DFT results

Calculations on WCo2Al (Fm-3m, No. 225) (ferromagnetic (110) planes stacked antiferromagnetically) with DFT-PBEsol yield a calculated density of 11.04 g/cm³ and an average nearest-neighbor distance of 2.524 Å.
With PET-OMat-S (machine-learned potential), we obtain for CeNiSn (Pnma, No. 62) (relaxed from Pna2_1) a structural energy difference relative to the P63/mmc form of -59.72 meV atom⁻¹.
Calculations on ordered Ge0.75Sn0.25 (P3m1, No. 156) with DFT-PBEsol (remark: without LO-TO splitting) yield a highest phonon wavenumber at q = 0 (without LO–TO splitting) of 264 cm^-1.
Calculations on NbCrSe2 (P-6m2) (+2% biaxial strain in the (10-10) plane, other dimensions held) with DFT-PBEsol (remark: not the ground state; doubtful) yield a N(E) within ~0.2 eV of E_F of 0.433 states/eV per atom, a mean Fermi speed of 3.143 10⁵ m/s, a highest spin moment of any atom of 3.510 μ_B and a strain energy of 11.70 meV atom⁻¹.
With DFT-PBE, we obtain for CoNi3B2 (Fmm2, No. 42) ((001) in-plane biaxial strain of +0.75%) a first-shell B bond distance (max.) of 2.152 Å and a strain along the (001) plane normal of -0.560 %.
Calculations on ordered Mg0.25Zn0.75O (Cm, No. 8) ((001) in-plane biaxial strain of +3%) with rigid-ion Morse (force field) yield a mean atomic volume of 12.0 Å³ per atom.
Calculations on AgTe (Fm-3m, No. 225) with DFT (LDA) yield a N(E) within ~0.2 eV of E_F of 0.513 states/eV per atom and a mean Fermi speed of 9.679 10⁵ m/s.
Calculations on ordered AlP0.5As0.5 (R3m, No. 160) ((0001) in-plane biaxial strain of -1%) with DFT (LDA) yield a theoretical minimum direct band gap of 2.100 eV.
Calculations on LaAg2In (Fm-3m) (-1.5% biaxial strain in the (110) plane) with DFT (LDA) yield a theoretical bandgap energy of 0.00 eV.
With DFT (LDA), we obtain for Ga3Al3As5Sb (P3m1, No. 156) ((0001) in-plane biaxial strain of +2%) a strain energy of 8.817 meV atom⁻¹ and a mean in-plane normal stress in the tension-positive convention of 2.954 GPa.
Calculations on BaCaTi2O6 (Fm-3m) with DFT-r2SCAN yield an electron effective mass of 0.61 m_e.
Calculations on a two-dimensional crystal of MoS2 with DFT-PBEsol yield an in-plane ⟨Y_2D⟩ of 134.4 N/m.
Calculations on SrCu2O3 (Cmmm) (-3.6% biaxial strain in the (010) plane) with DFT-PBE yield a N(E) within ~0.2 eV of E_F of 0.331 states/eV per atom.
Calculations on SnBi (Fm-3m, No. 225) with DFT (LDA) yield a polycrystalline Poisson's ratio ν (Hill average) of 0.317, a polycrystalline longitudinal sound velocity of 3.155 km/s, a polycrystalline shear wave velocity of 1.634 km/s and a Debye temperature derived from elastic moduli of 174.8 K.
Calculations on PbSb2S2Te2 (R-3m) with r2SCAN+rVV10+SOC (remark: doubtful: the gap is so narrow that the bands may be crossed or inverted) yield a theoretical minimum direct band gap of 0.037 eV.
Calculations on a two-dimensional crystal of WTe2 (uniaxially strained in-plane by +1.6%, normal to a shortest lattice vector) with Stillinger-Weber (force field) (remark: without LO-TO splitting) yield a highest phonon wavenumber at q = 0 (without LO–TO splitting) of 264 cm^-1.
With DFT-PBE, we obtain for Ge4SiC3 (Pmm2, No. 25) a mean atomic volume of 14.8 Å³ per atom.
With PET-MAD-S 1.6 (machine-learned potential), we obtain for ordered Mo0.5W0.5O3 (P4mm, No. 99) ((001) in-plane biaxial strain of +1.5%) a mean atomic volume of 14.3 Å³ per atom.
Calculations on Pt3Cd3SnSb (Pm, No. 6) ((100) in-plane biaxial strain of -1%) with DFT-PBE (remark: doubtful) yield a N(E) within ~0.2 eV of E_F of 0.280 states/eV per atom.
Calculations on ordered SrHf0.5Ti0.5O3 (P4mm, No. 99) with WC (remark: doubtful: it includes the strain energy of another functional's geometry) yield a heat of formation of -3.32 eV per atom.
Calculations on AlB3N2P2 (Pmm2, No. 25) with rev-vdW-DF2 yield a mean atomic volume of 13.0 Å³ per atom.
With PET-OMat-S (machine-learned potential), we obtain for IrCuAl4 (Cmmm, No. 65) (remark: without LO-TO splitting) a highest phonon wavenumber at q = 0 (without LO–TO splitting) of 388 cm^-1.
With PBE+D3(BJ), we obtain for Hf2ZrS6 (R-3, No. 148) ((0001) in-plane biaxial strain of +2.25%) a mean atomic volume of 22.4 Å³ per atom.
With MACE-MPA-0 (machine-learned potential), we obtain for Ti3V3C4 (P3m1, No. 156) a mean atomic volume of 11.6 Å³ per atom.
Calculations on a two-dimensional crystal of ordered W0.5Mo0.5S2 (uniaxially strained in-plane by +6%, normal to a shortest lattice vector) with DFT-PBEsol yield a lowest Γ-point phonon frequency excluding acoustic modes (imaginary reported as negative) of 130.6 cm^-1.
Calculations on ordered Mg0.2Cd0.4Zn0.4Te (Imm2, No. 44) (+2% equibiaxial strain in (001), other strain components zero) with DFT (LDA) yield a directionally averaged hole effective mass (harmonic mean) of 0.194 m_e.
Calculations on Sc2BiAlO6 (R3) with r2SCANh yield a theoretical minimum direct band gap of 3.647 eV.
Calculations on SrCaHf2O6 (P4/mmm) with DFT-PBEsol yield a calculated density of 7.002 g/cm³, an average nearest-neighbor distance of 2.214 Å, a lattice parameter along the a axis of 4.099 Å, a c of 8.197 Å and a mean bond length between the Hf site and its 6 nearest neighbours of 2.049 Å.
With PET-MAD-S 1.6 (machine-learned potential), we obtain for MgSnGe2Sb4 (Cm, No. 8) (remark: without LO-TO splitting) a highest phonon wavenumber at q = 0 (without LO–TO splitting) of 223 cm^-1.
Calculations on TaNb2W3C5 (Cm, No. 8) ((010) in-plane biaxial strain of -1%) with DFT-r2SCAN yield a lattice parameter along the a axis of 5.365 Å, a lattice parameter b of 9.470 Å, a c of 5.314 Å, a calculated density of 12.83 g/cm³, an average nearest-neighbor distance of 2.120 Å and a shortest center-to-vertex distance in the C coordination polyhedron of 2.057 Å.
Measurements on unstrained Ga2O3 (α, corundum, R-3c) find a band gap of 5.1 eV. With HSE06@PBE, we obtain for alpha-Ga2O3 (R-3c, No. 167) ((0001) in-plane biaxial strain of -1%) a theoretical bandgap energy of 4.14 eV.
Calculations on Cd3InAlO6 (R3m, No. 160) (in the Zn3InAlO6 lattice) with DFT-r2SCAN yield a directionally averaged hole effective mass (harmonic mean) of 1.342 m_e.